- TaNb2P3 in Cm, neutral H interstitial, 48-atom cell, from the pure elements: HSE06 (remark: doubtful: it includes the strain energy of another functional's geometry) formation energy -0.1 eV